Calculated properties

| Formula | Symmetry | Method | Remark | Formation energy [eV per atom] |
|---|---|---|---|---|
| Cu2Sb-type manganese aluminum germanide | P4/nmm, No. 129 | SCAN | doubtful: it includes the strain energy of another functional's geometry | -0.3 |
| TaNbS5 | Imma | PBEsol | doubtful: it includes the strain energy of another functional's geometry | -0.7 |